DFT results

Q: What does RPBE give for a Ge dangling bond (backed by two Si and one Ge) near the interface of SiO2 on relaxed Si0.25Ge0.75(001) (0.9 Å into the Si0.25Ge0.75 from interface 1, total charge 0, reaction: Ge-H + H2O → Ge-OH + H2) (remark: one path at one site in one model; an end point may not be fully relaxed; the products have a lower arrangement; not checked against measurements)?
A: The energy of the final state relative to the neutral passivated site alone and H2O in the gas is 1.21 eV.